1. Sn-O bond-breaking step in wet etching of SnO2 (modeled by the Sn(OH)3-OSn(OH)3 cluster) by liquid water, hydrolyzed in pure water, 6 more waters included explicitly: PBE0-D3(BJ)/SMD//B3LYP-D4 (remark: this method missed its lab check; includes the metal's uptake of water; the metal may hold too few waters; forms with a further bridge, which can be much lower, were left out) Gibbs energy of the transition state relative to the separated reactants (Sn-O breaks, 25 °C) -50.4 kJ/mol, Gibbs energy of the product complex relative to the separated reactants (25 °C) -78.3 kJ/mol
2. the aqueous cleavage of the Ga-O bond of [Ga(OH)3-OSi(OH)3]⁻ (a cluster model of a silicate of Ga) by OH⁻, 3 further explicit waters, etchant at 1 mol/L, hydrolysis: ωB97M-V/SMD//B3LYP-D4 (remark: this method missed its lab check; continuum solvation is poor at so high a charge; includes the metal's uptake of water; the metal may hold too few waters; forms with a further bridge, which can be much lower, were left out) Gibbs energy of the transition state relative to the separated reactants (Ga-O breaks, 25 °C) 24.6 kJ/mol